We ran HSE06 hybrid DFT on substitutional aluminum on the gallium site adjacent to interstitial nitrogen in wurtzite gallium mononitride (charge +1, spin 1, about Cs symmetry, nucleus: Ga with 4 N at 1.92 to 1.95 Å, 5.44 Å from the atom with the most spin, mean of 2 alike) (remark: the isotropic part lacks core polarization) and found that its isotropic hyperfine parameter a(⁶⁹Ga) is 6.36 MHz and its ⁶⁹Ga anisotropic hyperfine parameter b (A∥ = a + 2b) is 0.87 MHz.